Computed values

Within r²SCAN, In2Li2MgPd2 [R-3m] is found to have a reflectance (450 nm) of 38 %, a reflectance (550 nm) of 71 %, a reflectance (633 nm) of 77 % and a reflectance (650 nm) of 77 %.